Computed values

Within r2SCAN+rVV10, a single Ga atom adsorbed on Al(100) is found to have a nearest-neighbour distance to Al at the preferred adsorption site of 2.65 Å, a height above the topmost atom of the clean surface at the most stable adsorption site of 1.67 Å and a Hirshfeld spin moment (absolute value) of the adsorbed atom at its global-minimum adsorption site of 0.00 Bohr magnetons.